DFT (PBE) run on hexagonal BaPdO₃ (barium palladium oxide) (P6₃/mmc) finished: magnetic moment per atom = 0.00 Bohr magnetons per atom
r2SCAN meta-GGA run on hexagonal TlMgBr₃ (thallium magnesium bromide) (P6₃/mmc) finished: magnetic moment per atom = 0.00 Bohr magnetons per atom